* SnAu₂Mg₄(101̄1) (R3̄m, rhombohedral), t_film = 11.9 Å: HSE06 (remark: doubtful: it includes the strain energy of another functional's geometry) surface energy 0.8 J/m2
* Ru₃Ta₂(110) (I4/mmm, tetragonal), t_film = 8.9 Å: r²SCAN surface energy 2.5 J/m2
* PdIr₂Si₂(100) (P4/mbm, tetragonal), t_film = 7.0 Å: SevenNet-0 (machine-learned potential) surface energy 1.1 J/m2
* Sn₄S₅(001) (I4/m, tetragonal), t_film = 11.1 Å: PET-OMAD-S (machine-learned potential) surface energy 0.2 J/m2